First-principles data

* VW3Ir4 (space group Imm2): HISS (remark: doubtful: it includes the strain energy of another functional's geometry) mixing energy relative to VIr and WIr in the Cmmm structure 16.49 meV per atom
* orthorhombic Ir2WV (space group Imma): BEEF-vdW (remark: doubtful: the cell and its end members may not have kept one structure) mixing energy relative to VIr and WIr in the Cmmm structure 18.44 meV per atom